{"compound": "AuPb₃", "space_group": "I-42m, no. 121", "method": "r²SCAN+rVV10", "K_0 [GPa]": 59}